DFT results

Crystal  Symmetry  Case  Functional  Remark  Result
Hf1 O4 Sn1(010) surface  Cmmm  3.5 Å slab  HSE06 hybrid DFT  doubtful: so small a gap may close between the k-points  calculated band gap Eg 0.1 eV
As1 Ga3 Sb2  Pm  substitutional Ge on the Ga site (site 3 of 6), 1/12 substitution  DFT (PBEsol)  -  unit-cell edge length a 7.351 Å; cell length b 4.251 Å; lattice constant c 10.34 Å; average distance from the dopant site to its 4 nearest neighbors 2.665 Å; atomic volume change ΔΩ/Ω0 1.031 %
N3 Ti2 Zr1  P2/m  -  DFT (PBEsol)  -  unit-cell edge length a 5.316 Å; cell length b 3.070 Å; lattice constant c 7.514 Å
HfZrTiN3  Imm2  (010) surface, 6.7 Å film  DFT (PBE)  -  surface formation energy 1.3 J/m²
Mo2 Nb1 W1(010) surface  Cmm2  9.1 Å slab  DFT (PBEsol)  -  electron work function 4.3 eV
211 MAX phase Nb2AlC(10-10) surface  -  13.4 Å slab  r2SCAN meta-GGA  -  density of states N(E) averaged over approximately EF ± 0.2 eV 0.506 states/eV per atom
ordered InSb0.75P0.25  P-43m  -  PET-MAD-S 1.6 (machine-learned potential)  -  longitudinal wave speed cL in a polycrystal 3.714 km/s; polycrystalline transverse sound velocity 1.974 km/s; Debye temperature (elastic) 205.9 K
SnZnTe2  R3m  Cu substituting for Zn, 1 in 7  r2SCAN+D3(BJ)  -  unit-cell edge length a 4.258 Å; lattice constant c 24.64 Å; average distance from the dopant site to its 4 nearest neighbors 2.508 Å; atomic volume change ΔΩ/Ω0 -2.101 %